DFT results

We ran rev-vdW-DF2 on the dissociation step cyclo[C(CH2CH3)(SiH)CHCHCHCH]_ads → CpEt_ads + SiH_ads on the CoSi2(110) slab with Co and Si in its terminating layer and found that its C-Si distance in the transition state (breaking bond) is 2.74 Å, its magnitude of the transition state's imaginary frequency (rigid slab) is 118 cm-1, its net Bader charge on the adsorbate in the transition state is -0.45 e and its zero-point correction to the forward barrier is -0.06 eV.
When Nb diffusing interstitially in Ti5Si3 in P63/mcm is calculated with r2SCAN, the magnetic moment of Nb (in the lowest state) is 0.01 μB, the relaxation volume (in the lowest state) is 14.4 Å³, the shortest Nb-Si distance (in the lowest state) is 2.60 Å and the shortest Nb-Ti distance (in the lowest state) is 3.11 Å.
We ran rev-vdW-DF2 on the Al(CH3)Cl–Cl bond-breaking step Al(CH3)Cl2* → Al(CH3)Cl* + Cl* on Al-terminated D023-ZrAl3(110) and found that its Al-Cl distance in the transition state (breaking bond) is 3.16 Å, its magnitude of the transition state's imaginary frequency (rigid slab) is 70 cm-1, its net Bader charge on the adsorbate in the transition state is -1.28 e and its zero-point correction to the forward barrier is -0.01 eV.
When the reactant complex of the gas-phase abstraction Al(CH3CH(CH3)O)(CH3)2 + O → Al(CH3CH(CH2)O)(CH3)2 + OH (triplet) is calculated with ωB97M-V//ωB97X-D3(BJ) (remark: not checked against measurements), the enthalpy at 298 K relative to the separated reactants is -145.9 kJ/mol.